Computed values

| compound | system | method | remark | result |
|---|---|---|---|---|
| β-gallium oxide | Oᵢ-Zr_Ga pair, charge +1, on the Ga site with 6 O at 1.94 to 2.07 Å and the O site with 3 Ga at 1.84 to 1.94 Å, atom: O with 1 O at 1.53 Å, 1 Ga at 2.05 Å and 1 Zr at 2.12 Å, part of the defect | r2SCAN ΔSCF | such values missed their lab check | O 1s core-level shift with respect to the site-averaged pristine bulk value 1.88 eV; initial-state O 1s binding-energy shift with respect to the O site average in the pristine crystal 2.28 eV; final-state contribution to the O 1s core-level shift relative to the average over O sites in the perfect crystal -0.40 eV |
| a-InGaZnO₄ cooled at a rate of 270 × 10¹² K/s | O atom (bonded to 1 In, 1 Ga and 2 Zn; 3.99 Å from the defect) at an O vacancy (charge +2; the missing O was bonded to 1 In, 1 Ga and 1 Zn; nearest metals Zn at 1.9 Å, In at 2.2 Å, Zn at 2.5 Å, Ga at 3.1 Å and Zn at 3.4 Å) | HSE06 on r2SCAN geometries | such values missed their lab check; a learned potential made the glass; includes a lasting rearrangement of the glass | ¹⁷O QCC (C_Q) 3.52 MHz |